When the Sc$_{Ir}$ defect in Ir is calculated with GGA-PBEsol (remark: this method missed its lab check), the relaxation volume is 2.7 Å³, the slope of the formation energy with tensile biaxial strain in the (111) plane is -97 meV/% and the slope of the formation energy with tensile strain under uniaxial stress along [100] is -28 meV/%.

We ran PBE0-D3(BJ)//ωB97X-D3(BJ) on the gas-phase dissociative electron attachment e⁻ + Hf(NMe2)3(OH) → Hf(NMe2)3 + OH⁻ (remark: not checked against measurements) and found that its thermochemical threshold energy at 0 K is 4.02 eV.

We ran rev-vdW-DF2 on r²SCAN+rVV10 geometries on single Ru atom on freestanding pristine monolayer 1T-PtSe$_2$ (remark: not checked against measurements; may not be converged; a trap on the path costs more to leave) and found that its barrier to pass through the sheet from where it lands is 0.40 eV.

We ran DD-PBE0 on HSE06 geometries on the N$_{i}$ defect in 4H-SiC (4H polytype, charge 0, spin 1/2, about Cs symmetry, nucleus: Si with 4 C at 1.87 to 1.89 Å, 3.09 Å from the atom with the most spin) and found that its net spin on the atom (in its Voronoi cell) is 0.002 electrons.

We ran RPBE on Cl at the Σ11 (113) symmetric tilt grain boundary about [1$\bar{1}$0] in bcc Mo (Γ = 1/0.99 atoms/nm²) (remark: only its sign in r2SCAN was checked against measurements) and found that its Rice-Wang change in the work of separation per solute atom (negative if embrittling) (solute at its most stable site on either fracture surface) is -4.14 eV.

When an O vacancy holding two H in amorphous In-Ga oxide (In:Ga = 3:1) (mean over sites) is calculated with HISS (remark: a learned potential made the glass; not checked against measurements), the reaction energy per H of filling the vacancy from H2 gas (negative if favourable) (charge 0 when empty and 0 when filled, Fermi level at the conduction band minimum) is 0.01 eV and the reaction energy per H of filling the vacancy from H2 gas (negative if favourable) (charge +2 when empty and 0 when filled, Fermi level at the conduction band minimum) is 0.12 eV.

We ran r²SCAN+rVV10 on the band of the bend of SiH bonded to three Si (2 modes per cell) at the reacting site after the step GeH4(g) → GeH3* + H* (at neighbouring atoms of two dimers in one row (bare Si and bare Ge)) on clean Si(001)-(2×1) surface (2.4 nm² surface cell) (remark: the product may have lower forms) and found that its harmonic wavenumber (intensity-weighted mean) is 624 cm-1 and its harmonic wavenumber with D in place of H is 459 cm-1.

When TiN (100) surface, bare before adsorption, with 5.6 × 10¹⁴ H atoms/cm² adsorbed (0.71 nm² supercell) is calculated with r²SCAN+rVV10 (remark: a rebuilt layer, which a real surface needn't reach), the mean Bader charge before the modification (surface Ti bonded to 1 H of the added atoms) is 1.81 e, the mean Bader charge after the modification (surface Ti bonded to 1 H of the added atoms) is 1.74 e, the mean length of the intact back bonds to N before the modification (surface Ti bonded to 1 H of the added atoms) is 2.100 Å and the mean length of the intact back bonds to N after the modification (surface Ti bonded to 1 H of the added atoms) is 2.081 Å.

We ran PBE0-D3(BJ) on the gas-phase reaction Zr(iBu)Cl3 → ZrHCl3 + Me2C=CH2 (remark: not checked against measurements) and found that its reaction enthalpy at 298 K is 135.8 kJ/mol and its reaction entropy at 298 K and 1 bar is 170 J/(mol K).

When Hg on Ga's site in wurtzite GaN [P63mc] (in its lowest form at each charge) is calculated with DD-r²SCAN (remark: not checked against measurements), the lowest principal value of the elastic dipole (positive if it expands the crystal) (charge -1, Fermi level at the valence band top) is 11.7 eV, the middle principal value of the elastic dipole (positive if it expands the crystal) (charge -1, Fermi level at the valence band top) is 11.7 eV and the highest principal value of the elastic dipole (positive if it expands the crystal) (charge -1, Fermi level at the valence band top) is 15.5 eV.

When the gas-phase dissociative ionization e⁻ + AlMeF2 → AlF2⁺ + CH3 + 2 e⁻ is calculated with ωB97M-V//ωB97X-D3(BJ) (remark: not checked against measurements), the thermochemical threshold energy at 0 K is 12.30 eV.

We ran r²SCAN on an O atom (bonded to 3 Ga; 2.87 Å from the defect) at interstitial H (charge +1; as a hydroxyl; nearest metals Ga at 2.3 Å, Ga at 2.6 Å, Ga at 2.6 Å, Ga at 2.7 Å and Ga at 2.9 Å) in amorphous In-Ga oxide (In:Ga = 1:5) (remark: such values missed their lab check; a learned potential made the glass) and found that its quadrupole coupling C_Q of ¹⁷O is 3.40 MHz and its field-gradient asymmetry η is 0.78.

When a Ga atom (bonded to 4 O; 3.47 Å from the defect) at interstitial H (charge -1; as H on metal; nearest metals Ga at 1.7 Å, Ga at 2.0 Å, Zn at 2.9 Å, Ga at 2.9 Å and Ga at 3.4 Å) in amorphous InGaZnO$_4$ with a low mass density of 5.53 g cm⁻³ is calculated with HSE06 on r²SCAN geometries (remark: such values missed their lab check; a learned potential made the glass; usually not the lowest form at this charge; includes a lasting rearrangement of the glass), the quadrupole coupling C_Q of ⁷¹Ga is 8.8 MHz.

We ran optB88-vdW//rev-vdW-DF2 on the dissociation of adsorbed MoO$_2$Cl$_2$ into adsorbed MoOCl$_2$ and O on Mo/N-terminated β-Mo$_2$N(001) (remark: this method puts whole depositions too far uphill) and found that its reaction energy (each species adsorbed separately) is 1.08 eV.

We ran GGA-PBEsol on chemical (antisite) disorder in IrAl [Pm$\bar{3}$m] (long-range order parameter S = 0.91, with 1 fully ordered and 0 fully disordered) (remark: a cell changed shape, which a film might not allow) and found that its density of states at the Fermi level is 0.26 states/(eV atom) and its energy above the perfect crystal is 0.114 eV/atom.

We ran r²SCAN on amorphous indium gallium zinc oxide (In:Ga:Zn = 1:4:1 in atomic ratio) with interstitial hydrogen (E$_F$ at the CBM, referenced to ½H$_2$) (remark: a learned potential made the glass; not checked against measurements; some of its traps are shallow in r2SCAN, and may ionise in a larger cell) and found that its standard deviation over sites of the formation energy (charge -1) is 0.32 eV.

When the gas-phase dissociative electron attachment e⁻ + TaCl4(OtBu) → TaCl4⁻ + OtBu is calculated with PBE0-D3(BJ)//ωB97X-D3(BJ) (remark: not checked against measurements; a ground state's spin is unsure), the thermochemical threshold energy at 0 K is 2.38 eV.

We ran ωB97M-V//ωB97X-D3(BJ) on gaseous Hf(OtBu)3 (name: tris(tert-butoxo)hafnium) and found that its change in the cation's energy on relaxing from the neutral's geometry is -0.32 eV and its change in the anion's energy on relaxing from the neutral's geometry is -0.03 eV.

When the Rh(CH$_3$CH(CH$_2$)CH$_3$)F$_3$ adsorbate on the (Al,Rh)-terminated RhAl(110) slab is calculated with r²SCAN+rVV10//rev-vdW-DF2 (remark: the same calculation in rev-vdW-DF2 missed its lab check), the formation energy (against Rh(s), CH4(g), HF(g) and H2(g)) is 0.86 eV.

When H interstitial near the interface of noncrystalline SiO$_2$ on noncrystalline InGaZnO$_4$ (model 2) (amorphous SiO$_2$ layer, 5.0 Å away from interface 2, bonded to 1 oxygen when the charge is +1 and to 1 silicon when it is -1) is calculated with HSE06 (remark: one site in one model; one charge is only metastable; this method missed its lab check), the transition level above valence band of amorphous InGaZnO4 (+1/0) is 5.28 eV, the transition level below conduction band of amorphous InGaZnO4 (+1/0) is -2.66 eV, the transition level above valence band of amorphous SiO2 (+1/0) is 6.29 eV, the transition level below conduction band of amorphous SiO2 (+1/0) is 1.19 eV, the transition level above valence band of amorphous InGaZnO4 (+1/-1) is 3.55 eV and the transition level below conduction band of amorphous InGaZnO4 (+1/-1) is -0.93 eV.

We ran r²SCAN on ZnO (P63mc) with Mg on 2.78% of the Zn sites (1.2×10²¹ cm⁻³) (periodic array of neutral dopants, at the undoped r2SCAN lattice, no spin-orbit coupling) (remark: not checked against measurements) and found that its dopant scattering potential for electrons (rms matrix element times cell volume, between states 0.60 Å⁻¹ apart and 1.05 eV from the band edge) is 24 eV Å³.

We ran r²SCAN+rVV10 on polar orthorhombic (Pca21) HfO2 with Si on 3.12% of the cation sites (stress-free, one quasi-random Hf31SiO64 cell) and found that its mean Bader charge of Si is 3.29 e, its mean Bader charge of Hf is 2.73 e and its mean Bader charge of O is -1.37 e.

We ran B3LYP-D4/C-PCM on the first transition state of the Si-N bond-breaking wet-etch reaction between aqueous H$_3$PO$_4$ and Si(NH$_2$)$_2$F-NHSiH$_3$ (SiN_x cluster model) (6 further explicit waters, etchant at 1 mol/L, associative path; at this point: Si-O forms) and found that its Si-N distance (bond to the leaving group) is 1.690 Å, its magnitude of the imaginary frequency is 58 cm-1, its Si-O distance (forming bond) is 2.912 Å and its angle between the forming bond and the bond to the leaving group is 77 degrees.

When interstitial O in a Mo(110)/m-HfO$_2$(010)/Mo(110) stack (1.4 Å from the outermost atomic plane of the electrode at interface 2, 9.4×10¹³ cm⁻²) is calculated with HSE06 (remark: one site in one model), the number of Bader electrons that the electrode gains from the defect is -0.89 and the Bader charge of the O atom is -1.35 e.

When a C atom (in C2H6Al; bonded to 3 H and Al) of reacted AlHMe2 (split into C2H6Al (on Rh) and H (on Rh)) on bare Rh(111) (coverage 1.01 per nm²) is calculated with RPBE ΔSCF on r²SCAN+rVV10 geometries (remark: its lab check passed, but had no case like this; other products may be lower), the core-level C 1s binding energy (from the Fermi level, calibrated to one measured line) is 283.36 eV.

When the gas-phase dissociative electron attachment e⁻ + BCl2(NMe2) → BCl2⁻ + NMe2 is calculated with ωB97M-V//ωB97X-D3(BJ) (remark: not checked against measurements), the thermochemical threshold energy at 0 K is 4.00 eV.

When Si–Ge bond cleavage in SiH(OH)$_2$-GeH$_3$ (a cluster model of SiGe) by F⁻ in aqueous solution (explicit solvation by 3 further H2O, 1 mol dm⁻³ etchant, by an associative mechanism) is calculated with ωB97M-V/C-PCM//B3LYP-D4 (remark: this method missed its lab check; ωB97M-V's barriers for Ge and SiGe are far above those from measured etch rates), the Gibbs energy barrier at 25 °C (largest rise from the reactants or any minimum reached first) is 34.2 kJ/mol and the log10 of the Eyring rate per bond in s⁻¹ (25 °C, 1 mol/L of etchant) is 6.8.

When the reaction MoOCl4 → MoOCl3* + Cl* on amorphous MoO3 with 4.1 OH per nm² (a model of molybdenum's native oxide) (1.46 nm² cell, gas at 10 Pa) is calculated with transition-state theory on ωB97M-V//r²SCAN+rVV10 (remark: r2SCAN+rVV10 missed its lab check on sticking probabilities; from a constrained structure, not a true saddle; one patch of a glass that a learned potential made; the product can fall back, so it assumes a further step that takes 1 s; with estimated vibrations), the log10 of the net rate per site in s⁻¹, ignoring competing reactions (150 °C) is -4.6, the log10 of the net rate per site in s⁻¹, ignoring competing reactions (250 °C) is -6.4, the log10 of the net rate per site in s⁻¹, ignoring competing reactions (350 °C) is -7.5 and the log10 of the net rate per site in s⁻¹, ignoring competing reactions (450 °C) is -8.4.

We ran scalar-relativistic CCSD(T) on the H–Te pair (neutral atoms, isolated) (b = 0 trajectory on the lowest electronic state found, as a function of relative translational energy) (remark: not checked against measurements) and found that its distance of closest approach (at 1000 eV) is 0.2062 Å and its distance of closest approach (at 3000 eV) is 0.1101 Å.

When an O atom (bonded to 2 Ga and 1 Zn; 2.53 Å from the defect) at interstitial H (charge +1; as a hydroxyl; nearest metals Ga at 2.4 Å, Zn at 2.5 Å, Zn at 2.5 Å, Ga at 2.7 Å and Ga at 2.8 Å) in amorphous Ga-Zn oxide (Ga:Zn = 2:1) is calculated with HSE06 on r²SCAN geometries (remark: such values missed their lab check; a learned potential made the glass), the quadrupole coupling C_Q of ¹⁷O is 5.99 MHz.

When a 5-atom Co cluster on monolayer WS2 (lowest form found, unreacted with the surface) is calculated with rev-vdW-DF2 (remark: the same calculation in r2SCAN+rVV10 missed its lab check; rests on an intact structure that is metastable against reacting with the surface), the energy to split into adsorbed clusters of 3 and 2 atoms is 1.19 eV.

We ran PBEsol + dilute-defect thermodynamics on the Vac$_{Si}$ defect in Ni$_2$Si [Pnma] (remark: not checked against measurements) and found that its effective formation energy at low temperature (stoichiometric crystal) is 1.17 eV.